DFT results

[r2SCAN molecular dynamics] non-crystalline HfO2 bearing 6.7 OH nm⁻², then with Br in place of OH at 0.8 nm⁻², recoil ejection of Br from the surface, 1.19 nm² slab at 0 K, outermost Br with 1 bond to substrate Hf, launched at 5.808 eV along the outward normal, single run (remark: a learned potential made the glass): elevation of Br relative to its starting height at an elapsed time of 14.8 fs = 0.54 Å, elevation of Br relative to its starting height at an elapsed time of 28.3 fs = 1.01 Å, elevation of Br relative to its starting height at an elapsed time of 44.8 fs = 1.54 Å, elevation of Br relative to its starting height at an elapsed time of 61.3 fs = 2.02 Å, elevation of Br relative to its starting height at an elapsed time of 79.3 fs = 2.51 Å